Compound & Space group & Method & Remark & Hole mass (harmonic mean over directions) [m_e] & Shear modulus (Hill average) [GPa] & Young's modulus (Hill average) [GPa] & Elastic constant C11 [GPa] & Elastic constant C12 [GPa] & Elastic constant C13 [GPa] \\
\hline
Pb2CoZnO2Se2 & P3m1 & HISS & not the ground state & 0.459 & 25.53 & 68.03 & 104.7 & 53.97 & 50.14 \\